{"formula": "α-cristobalite SiO₂(101) with a single-silanol density of 4.9 nm⁻²", "case": "band of the wag of CH2 bonded to C and O (the higher in wavenumber of 2 such; one mode per cell) at the reacting site after the step O-HfCl3* + glycol → O-HfCl2(OCH2CH2OH)* + HCl (earlier: HfCl4 binds at O-H and loses Cl as HCl), 1.6 nm² supercell", "xc": "GGA-PBEsol", "remark": "not checked against measurements; another conformer than in r2SCAN+rVV10; the product may have lower forms", "absolute IR intensity A per cell (E-field perpendicular to the surface) [km/mol]": 0.9}
{"formula": "hydroxylated m-HfO₂(-111) surface (OH coverage: 2.3 nm⁻² terminal, 2.3 nm⁻² bridging)", "case": "band of the Al-O stretch of OH bonded to Al and Hf (mixed with the bend of OH bonded to Al and Hf; one mode per cell) at the reacting site after the step O-H* + AlMe3 → O-AlMe2* + CH4, 1.3 nm² supercell", "xc": "GGA-PBEsol", "remark": "not checked against measurements; the product may have lower forms", "absolute IR intensity A per cell (E-field perpendicular to the surface) [km/mol]": 7.5}
{"formula": "bare rutile SnO2(110)", "case": "band of the Mo-O stretch of O bonded to Mo (one mode per cell) at the reacting site after the step MoO2Cl2 → MoO2Cl* + Cl*, 1.3 nm² cell", "xc": "r2SCAN+rVV10", "remark": "not checked against measurements; the product may have lower forms", "absolute IR intensity A per cell (E-field perpendicular to the surface) [km/mol]": 81}
{"formula": "otherwise H-saturated Si(110) surface", "case": "band of the bend of SiH bonded to three Si (4 modes per cell) beside the reacting site before the step SiH3Cl(g) → SiH3* + Cl* (at two bonded surface atoms (bare Si and bare Si)), 1.3 nm² supercell", "xc": "r2SCAN+rVV10", "remark": "not checked against measurements", "absolute IR intensity A per cell (E-field perpendicular to the surface) [km/mol]": 2.3}